compound  space group  system  functional  remark  valence band maximum below the vacuum level [eV]
(010)-oriented Bi2AgS3Cl surface  P21/m, no. 11  7.9 Å thick film  PBEsol  -  5.22
LiBi3O4At2  Amm2  (110) surface, 4.0 Å film  r2SCAN+D3(BJ)  -  5.25
(110)-oriented Ga3PAs2 surface  Cmc21, no. 36  11.6 Å thick film  PBEsol+D3(BJ)  -  5.11
HgPF6Br  -  sheet  WC  doubtful  9.45
CaMgSbI  -  sheet  LDA  -  5.39
ZrSnO4  C2/c  (001) surface, 3.8 Å film  PBEsol  -  6.79
(001)-oriented ordered Zr0.5Ti0.5O2 surface  P21, no. 4  10.2 Å thick film  HSE06  -  4.84
(110)-oriented HfCs2Cl4Br2 surface  C2/m, no. 12  12.7 Å thick film  TM  -  6.06